When the (110) surface of antifluorite lithium selenide in Fm-3m, #225 (thickness t = 17.0 Å) is calculated with MACE-MPA-0 (machine-learned potential), the γ_surf is 0.42 J/m². When the (110) surface of zinc-blende AlAs in F-43m (18.2 Å film) is calculated with r2SCAN, the computed minimum direct energy gap is 1.864 eV. In experiments on bulk AlAs (F-43m), the smallest direct gap is 3.01 eV (300 K). When the (010) surface of CdMgTe4Zn2 in Cm, #8 (thickness t = 8.8 Å) is calculated with LAK (remark: doubtful: it includes the strain energy of another functional's geometry), the γ_surf is 0.30 J/m². We ran MS2 on the (10-10) surface of wurtzite aluminium phosphide in P63mc, #186 (thickness t = 16.7 Å) and found that its ionization energy is 5.92 eV. We ran HSE06 on the (11-20) surface of Ca4Sb2Se in P-6m2 (5.0 Å film) and found that its computed E_gap is 1.20 eV. When a neutral magnesium-on-zinc antisite in MgO3Zn2 in P-3m1, #164 (+3% biaxial strain in the (0001) plane (cubic {111}), 24-atom supercell) is calculated with PBEsol, the avg. 1NN radial relaxation around the defect (+ outward, − inward) is -0.016 Å and the largest atomic shift in the host crystal is 0.027 Å. When the (11-20) surface of AsIn3P2 in P3m1, #156 (thickness t = 6.3 Å) is calculated with HSE06, the computed minimum direct energy gap is 1.425 eV. When the (100) surface of AlGa2Sb3 in Imm2, #44 (thickness t = 6.5 Å) is calculated with r2SCAN, the conduction band minimum below the vacuum level is 4.65 eV. When the neutral hydrogen interstitial in AlCu in P4/mmm, #123 (cell size N_atoms = 32) is calculated with r2SCAN+rVV10, the near-Fermi-level density of states (DOS, window half-width ≈ 0.4 eV) is 0.278 states/eV per atom. When the neutral hydrogen interstitial in stishovite (silicon dioxide) in P42/mnm, #136 (24-atom supercell, Si-rich conditions) is calculated with SevenNet-l3i5 (machine-learned potential), the ΔE_f is 1.74 eV. We ran PBE on the (100) surface of B2CoFe in Pmn21, #31 (thickness t = 4.5 Å) and found that its average nearest-neighbor distance ⟨d_NN⟩ is 1.939 Å, its z_max − z_min of the slab's atomic positions is 2.927 Å and its shortest nearest-neighbor distance is 1.797 Å. When a (11-20) film of SrCd2Sb2 (about 9 Å thick, with P for the outermost Sb) is calculated with HSE06, the conduction band minimum below the vacuum level is 2.80 eV.